crystal; system; method; remark; result
oxygen vacancy near the a-ZrO2/a-Al2O3 interface; at a depth of 5.2 Å in amorphous Al2O3 from interface 1; DFT (r2SCAN); "one site in one model; a metastable level in HSE06; the same calculation in HSE06 missed its lab check"; defect level (+1/0) above EV of a-ZrO2 1.75 eV
an O vacancy with added H near the interface of amorphous ZrO2 on amorphous SiO2; 0.3 Å into the amorphous ZrO2 from interface 1; TASK; "one site in one model; one charge is only metastable; the glass itself may hold the carrier; the passivant doesn't stay bonded at the defect; includes a wider rearrangement of the stack; the same calculation in HSE06 missed its lab check"; defect level (+2/+1) above EV of a-ZrO2 -0.32 eV